{"formula": "Y2In5Ge", "sg": "Pmmm", "xc": "DFT (r2SCAN)", "ωp [eV]": 5.47, "√⟨v_F²⟩ [×10⁵ m/s]": 8.44, "figure of merit ρ0λ [×10⁻¹⁶ Ω m²]": 15.2, "plasma frequency along the direction where it is lowest [eV]": 5.20, "largest principal plasma frequency [eV]": 5.68, "electrical resistivity times electron mean free path (ρ·λ) for transport along the best axis [×10⁻¹⁶ Ω m²]": 13.7}
{"formula": "ZnCoO(PO4)", "sg": "P-1", "xc": "r²SCAN+U", "average volume per atom [Å³ per atom]": 10.8}
{"formula": "NaPt2Se3", "sg": "P-3m1", "xc": "DFT (r2SCAN)", "Pt 5d orbital occupancy per atom": 8.7, "occupied Pt 5d band centre relative to the VBM [eV]": -2.66, "Se 4p orbital occupancy per atom": 4.4, "occupied Se 4p band centre relative to the VBM [eV]": -3.05}
{"formula": "C9H9N3O5", "sg": "P-1", "xc": "r²SCAN+rVV10 shifted to the HSE06 gap", "index of refraction at 589 nm along a principal axis tilted 35° from b": 1.51, "index of refraction at 589 nm for light polarized 43° from the c-axis": 1.99, "index of refraction at 589 nm for light polarized 47° from the c-axis": 2.01}